Simulation summary

angelellite (Fe₄O₃(AsO₄)₂) in P-1 | r²SCAN | shear modulus: 64 GPa | elastic modulus: 164 GPa
rhombohedral YSnSb₄Te₄ in R-3m | r²SCAN | cell volume per atom: 33 Å3/atom
tetragonal SrMgTe₂ in I4/mcm | r2SCAN+rVV10 | mass per unit volume: 4.99 g/cm3 | energy relative to the most stable decomposition products: 99 meV per atom | cohesive energy (E_coh): 3.63 eV per atom
triclinic LiHg₁₀Zn₆RuO₁₈ in P1 | r²SCAN | shear modulus: 15 GPa | elastic modulus: 40 GPa
orthorhombic Rb₂ZnBe₂Te₄ in Ibam | r2SCAN+rVV10 | shear modulus: 14 GPa | elastic modulus: 35 GPa
tetragonal Hf₅RhGa₂ in I4/mcm | r²SCAN | cell volume per atom: 19 Å3/atom
tetragonal CsMgAs in P4/nmm | r2SCAN+rVV10 | mass per unit volume: 4.25 g/cm3 | cohesive energy (E_coh): 2.74 eV per atom
orthorhombic SrCu₂GeSe₄ in Ama2 | r²SCAN | net magnetic moment μ: 0.0 μB/atom
(10-12) hexagonal Ti₂VN₃ surface in P6₃/mmc | r²SCAN | surface energy per unit area: 2.0 J/m^2
monoclinic CoRuTe₄ in P2₁/c, NSP calculation | r²SCAN | enthalpy of formation: -0.2 eV per atom
tetragonal ordered Ga₀.₅Al₀.₅ in P4/nmm | r²SCAN | mass per unit volume: 4.81 g/cm3 | energy relative to the most stable decomposition products: 86 meV per atom | cohesive energy (E_coh): 3.13 eV per atom | total density of states (TDOS) at EF: 0.36 per eV per atom
monoclinic copper(I) perrhenate (CuReO₄) in P2₁/c, (0 0 1) face | r2SCAN+U | surface energy per unit area: 0.1 J/m^2